| formula | space group | system | method | remark | result |
|---|---|---|---|---|---|
| Nb | Im-3m, #229 | substitutional Mn (MnNb) | optB86b-vdW on r²SCAN geometries | - | local magnetic moment on Mn 2.04 μB |
| TiB<sub>2</sub> | P6/mmm, #191 | Mn diffusing by the vacancy mechanism, substituting for Ti, as a complex with a vacant Ti site | PBEsol on r²SCAN geometries | - | magnetic moment of the manganese atom in the minimum-energy configuration 1.35 μB |
| Ru | P6<sub>3</sub>/mmc, #194 | substitutional-interstitial Mn-O pair (Mn on the Ru site), 96-site cell, d<sub>pair</sub> = 3.22 Å, 2 host neighbors in common, CN(O–Ru) = 4 | r²SCAN | the functionals find different magnetic states | local magnetic moment on Mn 3.24 μB; local magnetic moment on O 0.00 μB |
| Mo<sub>3</sub>Al | Pm-3n, #223 | Mn diffusing by the vacancy mechanism, substituting for Mo, as a complex with a vacant Mo site | RPBE on r²SCAN geometries | - | transition-state manganese magnetic moment 2.16 μB |